Computed values

Formula & Space group & System & Theory & Remark & Surface energy [J/m²] \\
\hline
Sc$_{2}$Se$_{2}$Te & Immm & (010) face & r²SCAN+rVV10 & - & 0.48 \\
Cu2ZnGeTe3S & Cm & (100) surface & r2SCAN & - & 0.38 \\
MgO$_{3}$Sn$_{2}$ & R$\bar{3}$ & (10$\bar{1}$7) face & r2SCAN & - & 0.06 \\
Pr$_{12}$Se$_{28}$Si$_{5}$ & P1 & (111) face & r²SCAN+rVV10 & - & 0.73 \\
Sr3Ta4O12F2 & R-3m & (10-14) surface & r2SCAN & - & 1.23 \\
PtSnZr$_{6}$ & Pm$\bar{3}$ & (100) face & r2SCAN & - & 1.71 \\
CoNiV$_{6}$ & Pm$\bar{3}$ & (111) face, non-spin-polarized & r2SCAN & - & 3.18 \\
Ca$_{2}$MgO$_{6}$W & P2$_{1}$/c & (010) face & r2SCAN & - & 1.23 \\
Ge$_{3}$Zr$_{5}$ & P6$_{3}$/mcm & (10$\bar{1}$0) face & r2SCAN & - & 2.03 \\
Ag$_{7}$NaNb$_{4}$O$_{24}$Ta$_{4}$ & I4mm & (101) face & r2SCAN & - & 1.03 \\
Cd$_{3}$Cu$_{2}$P$_{10}$ & R3m & (0001) face & r²SCAN+rVV10 & may be polar & 0.83 \\
Br48LuSb15(20-1) surface & Cm & - & r²SCAN+rVV10 & - & 0.14 \\
B$_{4}$CoMn$_{3}$ & Pm & (20$\bar{1}$) face & r2SCAN & - & 2.61 \\
In$_{2}$O$_{6}$Te & P4$_{2}$/mnm & (201) face & r2SCAN & - & 1.38 \\
alpha-quartz BeF2 & P3121 & (01-11) surface & r²SCAN+rVV10 & - & 0.94 \\
AsTi & P6$_{3}$/mmc & (20$\bar{2}$1) face & r2SCAN & - & 1.25 \\